rev-vdW-DF2 run on H* on Ru(0001) in the presence of 1.9 adsorbed Me-amd per nm², 1.59 nm² cell, Me-amd: N,N'-dimethylacetamidinate (remark: this method missed its lab check on clean surfaces) finished: reaction energy of formation from gaseous H2 = -0.53 eV
PBEsol on rescaled r2SCAN geometries run on NbP (I41md), free-standing 0.67 nm thick (100) film, 4 atomic layers, with 2.6 O atoms/nm² adsorbed in an ordered layer on the top face, 300 K, current along [001] (remark: not checked against measurements; functionals differ widely on its moments) finished: width-normalized ballistic conductance = 1.91 G₀/nm, conductance per unit cross-section in the ballistic limit = 0.222 ×10¹⁵ S/m², ballistic conductance per unit area normalised by its bulk value = 8.28, fraction of bulk conductivity at the same constant scattering time = 6.10, ballistic conductance relative to the clean film along the same crystal direction = 0.808